## Mn<sub>6</sub>NiGaN<sub>2</sub> in Fm-3m
r2SCAN meta-GGA results
electrons per atom (filled shells, Mn 3d): 5.6
band centre from the Fermi level (filled shells, Mn 3d): -2.91 eV
electrons per atom (filled shells, Ni 3d): 8.8
band centre from the Fermi level (filled shells, Ni 3d): -1.92 eV
electrons per atom (filled shells, Ga 4s): 1.3
band centre from the Fermi level (filled shells, Ga 4s): -7.72 eV

## Ti<sub>8</sub>Cu<sub>3</sub>Zn in P4/mmm
r2SCAN meta-GGA results
plasma frequency: 2.73 eV
rms Fermi velocity: 2.98 ×10⁵ m/s
resistivity times mean free path: 21.2 ×10⁻¹⁶ Ω m²
lowest plasma frequency: 1.92 eV
highest plasma frequency: 3.06 eV
resistivity times mean free path along best axis: 16.4 ×10⁻¹⁶ Ω m²

## Y2CuSn4 in Amm2
r2SCAN meta-GGA results
states at the Fermi level per eV per atom of its element (Y 4d): 0.45
states at the Fermi level per eV per atom of its element (Cu 3d): 0.090
states at the Fermi level per eV per atom of its element (Sn 5s): 0.029
states at the Fermi level per eV per atom of its element (Sn 5p): 0.20

## Mg<sub>4</sub>NiPt<sub>15</sub> in P4/mmm
r2SCAN meta-GGA results
nearest neighbours (Ni–Pt): 2.72 Å
nearest neighbours (Pt–Pt): 2.72 Å
nearest neighbours (Mg–Pt): 2.77 Å

## K2VO2F3 in Pnma
r2SCAN shifted to the HSE06 gap results
refractive index at long wavelengths: 1.68
electronic permittivity: 2.83
refractive index at 589 nm: 1.71
birefringence at long wavelengths: 0.240
birefringence at 589 nm: 0.269
Abbe number: 33

## GdAgO<sub>2</sub> in P6<sub>3</sub>/mmc
r2SCAN meta-GGA results
hole mass (in the ab plane): 2.6 m_e
hole mass (along c): 7.0 m_e

## WNi<sub>8</sub>Pt<sub>3</sub> in Pm
r2SCAN meta-GGA results
net moment: 0.5 μB per atom

## C<sub>16</sub>H<sub>12</sub>Cl<sub>2</sub>F<sub>2</sub>N<sub>2</sub> in P2<sub>1</sub>/c
r2SCAN+rVV10 results
field gradient Vzz (N): -9.49 ×10²¹ V/m²
field gradient's asymmetry (N): 0.31
quadrupole coupling size (N): 4.69 MHz
highest NQR line (N): 3.88 MHz
field gradient Vzz (Cl): 36.0 ×10²¹ V/m²
field gradient's asymmetry (Cl): 0.15

## Ca<sub>2</sub>Sc<sub>4</sub>As<sub>3</sub>O<sub>2</sub> in I4/mmm
r2SCAN meta-GGA results
mean Bader charge (Ca): 1.43 e
mean Bader charge (Sc): 1.56 e
mean Bader charge (As): -2.04 e
mean Bader charge (O): -1.50 e

## Sr2Ca3Si4 in P21/c
r2SCAN meta-GGA results
log moment slope with log volume: -2.18
hydrostatic bulk modulus: 42.0 GPa

## Sr<sub>3</sub>Ga<sub>4</sub>Al<sub>7</sub> in C2/m
r2SCAN meta-GGA results
states at the Fermi level: 0.28 per eV per atom

## LaRhPdAs<sub>2</sub> in P4/nmm
r2SCAN meta-GGA results
states at the Fermi level: 0.39 per eV per atom

## MnBrF in P21/m
r2SCAN+U+rVV10 results
calculated least direct gap: 3.75 eV

## SrPd<sub>2</sub>AsH in Cmcm
r2SCAN meta-GGA results
interband ε2 (3 eV): 8.3
interband ε2 (5 eV): 5.3

## FrReF6 in R-3m
r2SCAN meta-GGA results
volume: 20 Å³ per atom

## C13H13ClN4O6 in P-1
r2SCAN+rVV10 results
energy of formation: -0.1 eV per atom